{"formula": "Ba3CaZr4O12", "sg": "P-42m", "xc": "DFT (PBEsol)", "ΔH_f [eV per atom]": -3.4}
{"formula": "WMoTe2S2", "case": "isolated sheet", "xc": "LAK", "remark": "doubtful: it includes the strain energy of another functional's geometry", "ΔH_f [eV per atom]": -0.5}
{"formula": "Mn3Ti2NbP6", "sg": "P-31m", "xc": "revTPSS", "remark": "doubtful: it includes the strain energy of another functional's geometry", "ΔH_f [eV per atom]": -0.8}
{"formula": "Sc2InN3", "sg": "P21/m", "xc": "PET-OMat-S (machine-learned potential)", "ΔH_f [eV per atom]": -1.2}
{"formula": "W3S4Se2", "sg": "Cm", "case": "isolated sheet, 1-layer", "xc": "DFT (PBE)", "remark": "doubtful: it includes the strain energy of another functional's geometry", "ΔH_f [eV per atom]": -0.7}
{"formula": "BiSbTe3", "sg": "Cm", "case": "isolated sheet, 1-layer", "xc": "SevenNet-0+D3(BJ) (machine-learned potential)", "ΔH_f [eV per atom]": -0.1}
{"formula": "Hf5C2N3", "sg": "I4/mmm", "xc": "PET-MAD-S 1.6 (machine-learned potential)", "ΔH_f [eV per atom]": -1.7}
{"formula": "AlInGa6P4As4", "sg": "P1", "xc": "DFT (PBEsol)", "ΔH_f [eV per atom]": -0.3}
{"formula": "Au4CuAgSn6", "sg": "P3m1", "xc": "LAK", "remark": "doubtful: it includes the strain energy of another functional's geometry", "ΔH_f [eV per atom]": 0.1}
{"formula": "BaCa3Zn2N4", "sg": "Amm2", "xc": "DFT (LDA)", "ΔH_f [eV per atom]": -0.8}
{"formula": "Ga2AlBN2P2", "sg": "Pm", "xc": "WC", "remark": "doubtful: it includes the strain energy of another functional's geometry", "ΔH_f [eV per atom]": -0.4}
{"formula": "LaMnRuSi2", "sg": "I-4m2", "xc": "DFT (PBEsol)", "ΔH_f [eV per atom]": -0.7}
{"formula": "Ge5SiAsP5", "sg": "Cm", "case": "sheet, 1 layer", "xc": "PBE+D3(BJ)", "ΔH_f [eV per atom]": 0.1}
{"formula": "tetragonal YC2", "xc": "DFT (LDA)", "remark": "doubtful: it includes the strain energy of another functional's geometry", "ΔH_f [eV per atom]": -0.2, "measured": "formation enthalpy = -26 kcal/mol (298.15 K)"}
{"formula": "4H-CdI2", "sg": "P63mc", "case": "sheet, 1 layer", "xc": "DFT (LDA)", "ΔH_f [eV per atom]": -0.8}
{"formula": "MnFeCo2P2", "sg": "Pmn21", "xc": "DFT (PBEsol)", "ΔH_f [eV per atom]": -0.7}
{"formula": "BiInSb2Te6", "sg": "Cm", "xc": "PBE+D3(BJ)", "ΔH_f [eV per atom]": -0.2}
{"formula": "Al5InP4As2", "sg": "Cm", "xc": "DFT (PBE)", "ΔH_f [eV per atom]": -0.5}
{"formula": "La4SeSO12", "sg": "C2", "xc": "DFT (PBEsol)", "ΔH_f [eV per atom]": -2.6}
{"formula": "K2AlF5", "sg": "P4/mmm", "xc": "PET-MAD-S 1.6+D3(BJ) (machine-learned potential)", "ΔH_f [eV per atom]": -3.6}
{"formula": "mackinawite (FeS)", "sg": "P4/nmm", "case": "sheet, 1 layer", "xc": "PBE+rVV10L", "remark": "doubtful: it includes the strain energy of another functional's geometry", "ΔH_f [eV per atom]": -0.5}
{"formula": "Bi3SbTe6", "sg": "Cm", "case": "sheet, 1 layer", "xc": "PET-OMat-S (machine-learned potential)", "remark": "doubtful: it includes the strain energy of another functional's geometry", "ΔH_f [eV per atom]": -0.2}
{"formula": "ordered W0.75Mo0.25Te2", "sg": "Pm", "xc": "r²SCAN+rVV10", "remark": "doubtful: it includes the strain energy of another functional's geometry", "ΔH_f [eV per atom]": -0.1}
{"formula": "4H-SnS2", "case": "isolated sheet, 1-layer", "xc": "MACE-MPA-0 (machine-learned potential)", "remark": "doubtful: it includes the strain energy of another functional's geometry", "ΔH_f [eV per atom]": -0.4}
{"formula": "TbLaTe6", "sg": "Amm2", "xc": "PBE+D3(BJ)", "remark": "not the ground state", "ΔH_f [eV per atom]": -1.0}
{"formula": "MgZnO2", "sg": "P3m1", "xc": "DFT (PBE)", "ΔH_f [eV per atom]": -2.1}
{"formula": "In2Ga2P2SbAs", "sg": "Cm", "xc": "WC", "ΔH_f [eV per atom]": -0.2}
{"formula": "Ge2Sb2SeS4", "sg": "Cm", "xc": "r²SCAN+rVV10", "remark": "doubtful: it includes the strain energy of another functional's geometry", "ΔH_f [eV per atom]": -0.2}
{"formula": "C15 LaAl2", "xc": "DFT (PBE)", "ΔH_f [eV per atom]": -0.5, "measured": "formation enthalpy = -0.522 eV/atom (298 K)"}
{"formula": "Li3BS3", "sg": "Pnma", "xc": "PET-OMat-S (machine-learned potential)", "ΔH_f [eV per atom]": -1.1}
{"formula": "BiSbI6", "sg": "R3", "case": "isolated sheet, 1-layer", "xc": "PBE+D3(BJ)", "ΔH_f [eV per atom]": -0.7}
{"formula": "MoSiO4", "sg": "Cmmm", "xc": "DFT (PBE)", "ΔH_f [eV per atom]": -2.1}